DFT results

Calculations on Mg2ZnO3 [Cmmm] with DFT-PBEsol yield a mean atomic volume of 9.5 Å³/atom.

Calculations on Mg2Co4AsP3 [Amm2] with DFT-PBEsol yield a mean atomic volume of 13.0 Å³/atom.

Calculations on Ga2InP2As [Pmm2] with DFT-r2SCAN yield a mean atomic volume of 22.8 Å³/atom.

With DFT-PBEsol, we obtain for MgCdTe2 [Cm] a mean atomic volume of 33.8 Å³/atom.

With DFT-r2SCAN, we obtain for CaYO4 [Cm, monoclinic] a mean atomic volume of 13.5 Å³/atom.

With DFT-r2SCAN, we obtain for BaLaSi2 [Cmcm, orthorhombic] a mean atomic volume of 29.2 Å³/atom.

Calculations on KAgF6 [R-3m] with SevenNet-l3i5+D3(BJ) (machine-learned potential) yield a mean atomic volume of 15.0 Å³/atom.

Calculations on Nb6Fe2CuNi [Fmm2] with SevenNet-l3i5 (machine-learned potential) yield a mean atomic volume of 15.8 Å³/atom.

Calculations on LaCoC [P21/c] with DFT-r2SCAN yield a mean atomic volume of 15.6 Å³/atom.

With HISS, we obtain for HfSnO4 [Cmmm, orthorhombic] a mean atomic volume of 12.1 Å³/atom.

Calculations on ordered K2.5Li0.5Sb0.5As0.5 [R3m, rhombohedral] with MACE-MPA-0 (machine-learned potential) yield a mean atomic volume of 35.5 Å³/atom.

Calculations on CaFePN [P4/nmm] with r²SCAN+rVV10 yield a mean atomic volume of 13.2 Å³/atom.